DFT results

double perovskite barium yttrium tantalate (110) surface [Fm-3m, cubic], 12.0 Å slab by r²SCAN -> EA 2.54 eV
elemental tantalum, slab cut parallel to the (001) plane, ca. 10 Å thick, outermost tantalum exchanged for titanium by PBEsol -> theoretical electronic band gap 0.00 eV
ordered Ga<sub>0.75</sub>Al<sub>0.25</sub>N (010) surface [Cm, monoclinic], 7.9 Å slab by LDA -> EA 3.94 eV
wurtzite zinc monoselenide [P6<sub>3</sub>mc, hexagonal], at a (0001) biaxial strain of +2% by LDA -> theoretical maximum gap around the Fermi energy 0.815 eV, theoretical HOMO-LUMO gap 0.815 eV [measured: unstrained ZnSe (wurtzite, P63mc): band gap 2.8 eV]